| compound | symmetry | system | functional | remark | result |
|---|---|---|---|---|---|
| tetragonal Fe2Sb | #129 | - | DFT (PBEsol) | - | DOS within ~0.4 eV of E_F 0.890 states/eV per atom; spin polarization ratio near the Fermi energy -25.40 %; maximum zone-centre phonon frequency ω_max of the modelled cell 286.8 cm⁻¹; largest local magnetic moment (spin contribution) 2.372 Bohr magnetons |
| orthorhombic TiHfGe4 | #38 | -1.2% equibiaxial strain in (001) | r2SCAN meta-GGA | - | longest Ti–neighbour distance in the first coordination sphere 3.014 Å; strain along the (001) plane normal 0.932 % |
| orthorhombic Sc3SbSe2 | #71 | P = 0.5 GPa | HSE06 hybrid DFT | - | lowest zone-centre optic mode frequency (negative when imaginary) 71.66 cm⁻¹ |
| monoclinic In2Bi2Sr3BaS10 | #8 | - | PET-OMat-S+D3(BJ) (machine-learned potential) | - | incompressibility 46 GPa |
| tetragonal AlFe8 | #139 | - | PBEsol+SOC | - | DOS within ~0.2 eV of E_F 1.064 states/eV per atom; largest local magnetic moment (spin contribution) 2.313 Bohr magnetons; largest absolute orbital contribution to an atom's magnetic moment 0.072 Bohr magnetons |
| gamma-InSe | - | -1.5% [1-100] uniaxial strain | r²SCAN+D3(BJ) | - | mean atomic volume 29 Å3/atom |
| NiCuGe | Amm2 | - | SevenNet-l3i5 (machine-learned potential) | - | ΔE_f -0.1 eV/atom |
| trigonal Al2GaAs3 | #156 | +2% equibiaxial strain in (10-10) | DFT (PBEsol) | - | lowest zone-centre optic mode frequency (negative when imaginary) 60.07 cm⁻¹; lattice thermal conductivity at 300 K, averaged over x, y and z 34.54 W/mK; in-plane (⊥ c) lattice thermal conductivity at 300 K 37.83 W/mK; κ_L along the c axis at 300 K 27.96 W/mK; average κ_L at 300 K (isotopically pure) 34.87 W/mK |
| TiOsTe | F-43m | - | PBEsol+DMFT | - | theoretical E_gap 0.5 eV |
| tetragonal Mg5S2Te3 | #119 | under +1.8% shear between [110] and [001] | r²SCAN+D3(BJ) | - | theoretical E_gap 3.0 eV |
| rock-salt InP | - | - | DFT (PBEsol) | - | DOS within ~0.2 eV of E_F 0.526 states/eV per atom; mean magnitude of the group velocity on the Fermi surface 7.543 10⁵ m/s |
| tetragonal Al4GaP5 | #82 | -0.8% equibiaxial strain in (001) | GFN1-xTB (tight binding) | - | strain energy 0.907 meV/atom; mean biaxial stress (tension positive) -0.859 GPa |
| trigonal Al2Mg2S3Te2 | #164 | P = 3 GPa | r²SCAN+D3(BJ) | without LO-TO splitting | highest Γ-point phonon frequency 595 cm⁻¹ |
| orthorhombic CN2OS2 | #19 | - | HSE06+D3(BJ) | - | theoretical min. direct gap 3.647 eV; G_Hill 4.98 GPa; VRH-averaged elastic modulus E 12.79 GPa; VRH Poisson's ratio 0.283 |
| tetragonal Zn6CuFe | #123 | - | TASK | not the ground state | magnetization M 0.3 μ_B/atom |
| Na2LaBiSe2S2 | P2/m | - | PET-OMat-S (machine-learned potential) | - | S-wave velocity of the polycrystalline material 2.107 km/s; Debye temperature (elastic) 232.6 K |